Calculated properties

According to PBEsol, CdHgZnSe3 [P3m1, No. 156] has a lowest optical phonon at the zone centre (negative if imaginary) of 23.69 cm⁻¹.
According to PBEsol, Hf5MoCo4 [P4/mmm] (+1.5% shear strain between [100] and [001]) has a density of states within about 0.2 eV of the Fermi level of 0.915 states/eV per atom, a spin polarisation near the Fermi level of 1.32 %, a largest spin moment on one atom of 0.640 μB, an energy relative to the unstrained cell of 0.585 meV/atom and a shear stress of 0.815 GPa.
According to r²SCAN+D3(BJ), C10H10O2S2 [C2/c] (-0.75% biaxial strain in the (010) plane) has an electron effective mass of 2.44 electron masses.
At the PET-OMat-S (machine-learned potential) level, HgCdSeTe [P-4m2, No. 115] shows an elastic constant C44 of 20.18 GPa, a Poisson's ratio (Hill average) of 0.333, a longitudinal speed of sound in a polycrystal of 2.967 km/s, a transverse speed of sound in a polycrystal of 1.486 km/s and an elastic Debye temperature of 154.0 K.